Task: estimate the G0W0@ωB97X-D3(BJ)//ωB97X-D3(BJ) result for gaseous Si(GeH3)(NMe2)3 (name: tris(dimethylamino)(germyl)silane) (remark: not checked against measurements).
Answer: electron binding energy of occupied level 13, numbered downward from the highest with degenerate levels taken together 20.3 eV, electron binding energy of occupied level 14, numbered downward from the highest with degenerate levels taken together 21.1 eV, electron binding energy of occupied level 15, numbered downward from the highest with degenerate levels taken together 22.9 eV, electron binding energy of occupied level 16, numbered downward from the highest with degenerate levels taken together 27.4 eV and electron binding energy of occupied level 17, numbered downward from the highest with degenerate levels taken together 28.0 eV

Task: estimate the DFT-r2SCAN result for a Zn atom (bonded to 5 O; 3.99 Å from the defect) at an O vacancy (charge 0; the missing O was bonded to 1 Ga and 2 Zn; nearest metals Zn at 1.6 Å, Zn at 1.6 Å, Ga at 2.4 Å, Zn at 2.7 Å and Zn at 2.8 Å) in a-GaZnO (Ga:Zn = 1:5) (remark: such values missed their lab check; a learned potential made the glass).
Answer: ⁶⁷Zn C_Q -22.6 MHz and EFG tensor asymmetry 0.73

Q: What does r2SCAN+rVV10 give for isopropanol on bare palladium(111) (intact molecule, surface coverage 0.95 nm^-2)?
A: The minimum O-Pd distance between adsorbate O and surface Pd is 2.29 angstrom, the largest Δd(C-O) on adsorption is 0.022 angstrom and the largest Δd(C-H) on adsorption is 0.013 angstrom.

Task: estimate the ωB97M-V//ωB97X-D3(BJ) result for the reactant complex (RC) for the ligand-exchange reaction TaH3F2 + AlH3 → TaH4F + AlH2F in the gas phase (multiplicity = 1) (remark: not checked against measurements).
Answer: enthalpy at 298 K with respect to the infinitely separated reactants -131.0 kJ/mol